Calculated properties

I substituting for one Al atom at a depth of 4.2 Å in Al/Ru-terminated RuAl(110) by rev-vdW-DF2 => height of the iodine atom over the uppermost atoms of the pristine surface -4.20 Å, off-site displacement of I 0.02 Å, nearest I–Ru separation 2.58 Å, nearest I–Al separation 3.09 Å, Bader effective charge of I 0.14 e, maximum host-atom displacement Δr_max 0.14 Å